Computed values

Within r²SCAN+rVV10, the (21-30) surface of LaVGe3 (P63/mmc) is found to have a work function of 4.12 eV.
Within DFT (r2SCAN), the (101) surface of Pt3Sn2 (Pnma) is found to have a work function of 4.70 eV.
Within DFT (r2SCAN), a (101)-oriented surface of tetragonal TaMnPt₂ (P4/mmm) is found to have a work function of 4.55 eV.
A (101)-oriented surface of orthorhombic Ni₃Pt (Pmmm) was studied in DFT (r2SCAN), where its work function equals 4.97 eV.
Within DFT (r2SCAN), a (101̄0)-oriented surface of hexagonal Y₃Tl (P6₃/mmc) is found to have a work function of 3.51 eV.
Within DFT (r2SCAN), a (110)-oriented surface of cubic Ni₂₇ZnSi₂₆ (Pm3̄m) (spin polarisation off) is found to have a work function of 4.77 eV.
A (301)-oriented surface of orthorhombic W₂Mo₃Si₃ (Ibam) was studied in DFT (r2SCAN), where its work function equals 4.46 eV.
A (221)-oriented surface of orthorhombic ScZr₂Sn (Cmcm) was studied in DFT (r2SCAN), where its work function equals 3.68 eV.
Within DFT (r2SCAN), the (10-10) surface of rhombohedral Al4C3 (R-3m) is found to have a work function of 4.85 eV.
Within DFT (r2SCAN), a (110)-oriented surface of tetragonal ZrTi₂S (P4₂/n) is found to have a work function of 3.32 eV.
A (001)-oriented surface of FeB-type LaCu was studied in r²SCAN+rVV10, where its work function equals 2.86 eV.
Within DFT-PBEsol, a (100)-oriented surface of titanium nitride is found to have a work function of 2.94 eV. Measurements on TiN (Fm-3m) find a work function of 3.75 eV.
Within DFT (r2SCAN), a (101̄0)-oriented surface of hexagonal Mg₂HfTa₃N₆ (P6₃/mcm) is found to have a work function of 3.45 eV.
A (022̄1)-oriented surface of rhombohedral Tb₂FeCo₃ (R3̄m) was studied in DFT (r2SCAN), where its work function equals 3.18 eV.
Within DFT-PBEsol, a (112)-oriented surface of tetragonal ThGa₂ (I4₁/amd) is found to have a work function of 3.99 eV.
Within DFT (r2SCAN), the (001) surface of Gd4C2Cl5 (Immm) is found to have a work function of 2.13 eV.
Within DFT (r2SCAN), a (001)-oriented surface of orthorhombic ZrRhSi (Pnma) is found to have a work function of 4.29 eV.
A (012)-oriented surface of monoclinic Y₂PtGe (P2₁/m) was studied in DFT-PBEsol, where its work function equals 3.76 eV.
A (303̄1)-oriented surface of hexagonal BaPt₃Au₂ (P6/mmm) was studied in DFT (r2SCAN), where its work function equals 4.09 eV.
Within r²SCAN+rVV10, a (100)-oriented surface of orthorhombic AgTe₅ (Cmcm) is found to have a work function of 4.97 eV.
A (110)-oriented surface of L10 MnPd (P4/mmm) was studied in DFT (r2SCAN), where its work function equals 4.11 eV.
A (331)-oriented surface of cubic TiNbTc₂ (Fm3̄m) was studied in DFT (r2SCAN), where its work function equals 4.15 eV.
A (321)-oriented surface of niobium was studied in r²SCAN+rVV10, where its work function equals 4.18 eV. In the lab, Nb (bcc, Im-3m) shows a work function of 4.3 eV (polycrystal, mean of published values).
The (112) surface of Pr2Co2Al (Immm) (no spin) was studied in DFT-PBEsol, where its work function equals 3.27 eV.
Within DFT (r2SCAN), the (102) surface of Ni13Zn3 (I4/mmm) is found to have a work function of 4.86 eV.
A (111)-oriented surface of tetragonal Ir₂VSn (I4/mmm) was studied in DFT (r2SCAN), where its work function equals 4.44 eV.
Within DFT (r2SCAN), a (110)-oriented surface of cubic Sc₃GaO (Pm3̄m) is found to have a work function of 2.83 eV.
The (011) surface of NdMg5Ni (Cmcm) (no spin) was studied in DFT (r2SCAN), where its work function equals 3.22 eV.
Within RPBE, a (130)-oriented surface of orthorhombic SrRhSn₄ (Cmcm) is found to have a work function of 3.95 eV.
Within DFT (r2SCAN), a (130)-oriented surface of orthorhombic Ta₃GeC (Cmcm) is found to have a work function of 4.23 eV.
A (112̄0)-oriented surface of trigonal diiron silicide (P3̄m1) was studied in DFT (r2SCAN), where its work function equals 4.71 eV.
The (100) surface of BaCu2In5 (Immm) was studied in DFT (r2SCAN), where its work function equals 3.89 eV.